According to r2SCAN+rVV10, GaThI (space group P-3m1) has a calculated energy band gap of 0.00 eV.

At the r2SCAN+rVV10 level, rhombohedral KScS2 (space group R-3m) shows a mass density of 2.71 g/cm^3, a decomposition energy ΔEd (compound minus competing phases) of -102 meV atom⁻¹ and a cohesive energy per atom of 4.88 eV/atom.

At the DFT (r2SCAN) level, monoclinic Cs3NiO4 (space group P2_1/m) shows a largest atom-resolved magnetic moment of 2.10 Bohr magnetons, a net magnetization of 0.00 T and an energetic preference for ferromagnetism over the lowest-lying alternative ordering of -5 meV per magnetic atom.

According to hybrid DFT (HSE06), tetragonal LiCuB2Se4 (space group I-4) has a net magnetic moment μ of 0.00 μ_B/atom.